DFT results

Compound & Symmetry & System & Functional & Remark & Resistivity at 300 K [μΩ cm] \\
\hline
CoCuW2P4 & No. 164 & - & r2SCAN meta-GGA & - & 35.6 \\
TiNbTaC3 & No. 44 & - & r2SCAN meta-GGA & - & 18.8 \\
WPtCu & P-6m2 & - & r2SCAN meta-GGA & doubtful: the k-mesh, or the interpolation on it, may be too coarse & 18.5 \\
TiZrWN3 & No. 174 & in the TiNbWN3 lattice & r2SCAN meta-GGA & - & 33.8 \\